First-principles data

## Li2Sr2AsP in Pmc21
r2SCAN results
calculated energy band gap: 1.58 eV

## AlGa$_7$P$_4$As$_4$ in P-1
HISS+SOC results
calculated energy band gap: 0.00 eV

## (11-20) Co$_2$Ni$_2$InSb surface in P-6m2, 6.4 Å film
PBEsol results
remark: not the ground state
calculated energy band gap: 0.00 eV

## AuAg$_6$Zn$_2$, (110) thin film, about 11 Å thick (on the ordered crystal's own axes)
HISS results
calculated energy band gap: 0.00 eV

## MgBrAt in C2/m
HSEsol results
calculated energy band gap: 3.43 eV

## LaZr$_2$Sn in Cmcm
HSE06 results
calculated energy band gap: 0.00 eV

## Hf$_4$Ga$_2$S in P-1
SCAN+rVV10 results
calculated energy band gap: 0.00 eV

## V2AlC in R3m
PBEsol results
calculated energy band gap: 0.00 eV
measured: V2AlC (MAX phase, P63/mmc): band gap = 0 eV (a metal, no gap)

## MgZn2N2 in P-3m1
PBEsol results
calculated energy band gap: 0.30 eV

## CdSn$_5$S$_6$ in C2/m
evGW@r²SCAN results
calculated energy band gap: 0.41 eV

## NiSe, (110) film, about 9 Å thick
HSE06 results
calculated energy band gap: 0.00 eV

## Ba$_2$BiI in R-3m
HSE06 results
calculated energy band gap: 1.46 eV

## (0 0 1) CaAlF$_6$ surface in Fm-3m, 8.1 Å film
r2SCAN results
calculated energy band gap: 0.00 eV

## BeCuSeTe in Cc
PBEsol+DMFT results
calculated energy band gap: 0.00 eV

## HfPdAgAl in F-43m, (110) surface, 11.4 Å film
HSE06 results
calculated energy band gap: 0.00 eV

## (0 0 1) Zr$_8$Cu surface in I4/mmm, 4.2 Å film
r2SCAN results
calculated energy band gap: 0.00 eV

## Ti$_6$MoCo$_5$ in Immm
PBEsol results
calculated energy band gap: 0.00 eV

## (0001) Ni$_3$AuSb$_8$ surface in R-3, 3.6 Å film
PBEsol results
calculated energy band gap: 0.00 eV

## HfTi$_2$Se$_6$ in P-31c
r²SCAN+D3(BJ) results
calculated energy band gap: 0.00 eV

## AgCu6 in Immm, (110) surface, 4.2 Å film
HSE06 results
calculated energy band gap: 0.00 eV

## Ca$_2$AsI in R-3m
r²SCAN+rVV10 results
calculated energy band gap: 1.79 eV

## GeCr$_2$VSe$_6$ in R3
HSE06 results
calculated energy band gap: 0.00 eV

## Zn$_2$InAl$_2$ in I4/mmm
HSE06 results
calculated energy band gap: 0.00 eV

## (0 1 0) Sc$_6$SbSe$_5$ surface in C2/m, 17.4 Å film
HSE12s results
calculated energy band gap: 0.00 eV